Calculated properties

We ran MACE-MPA-0 (machine-learned potential) on tetragonal InAlB2N4 in I-42m, no. 121 and found that its formation enthalpy is -0.44 eV per atom.
When orthorhombic TaMoRuNi5 in Pmm2, no. 25 is calculated with LDA (remark: doubtful: it includes the strain energy of another functional's geometry), the formation enthalpy is -0.16 eV per atom.
We ran PBEsol on La4Ge2SSe in Imma (Imma order with 62% unlike pairs) and found that its formation enthalpy is -1.48 eV per atom.
When orthorhombic MgHg4Zn2Te7 in Imm2, no. 44 is calculated with SG4, the formation enthalpy is -0.26 eV per atom.